Q: What does r2SCAN give for Ta₂WNb₂C₅ [P3m1] (remark: doubtful)?
A: The basal-plane resistivity due to electron-phonon scattering at room temperature is 76.67 μΩ-cm, the phonon-limited resistivity along the c axis at room temperature is 301.7 μΩ-cm, the EPC constant λ is 1.910 and the electron mean free path λ (300 K) is 1.214 nm.

Task: estimate the PBEsol result for NbVCu2Ge4 [P4mm] (remark: doubtful).
Answer: basal-plane resistivity due to electron-phonon scattering at room temperature 78.44 μΩ-cm, phonon-limited resistivity along the c axis at room temperature 90.98 μΩ-cm, EPC constant λ 0.187 and electron mean free path λ (300 K) 6.720 nm

Q: What does r2SCAN give for Sc₂GeTe [R3m] (remark: doubtful)?
A: The basal-plane resistivity due to electron-phonon scattering at room temperature is 43.53 μΩ-cm, the phonon-limited resistivity along the c axis at room temperature is 38.08 μΩ-cm, the EPC constant λ is 0.112 and the electron mean free path λ (300 K) is 18.34 nm.

Task: estimate the r2SCAN result for HfAlB₄ [P6/mmm] (1 + 1 superlattice).
Answer: basal-plane resistivity due to electron-phonon scattering at room temperature 10.85 μΩ-cm, phonon-limited resistivity along the c axis at room temperature 11.23 μΩ-cm, EPC constant λ 0.393 and electron mean free path λ (300 K) 12.48 nm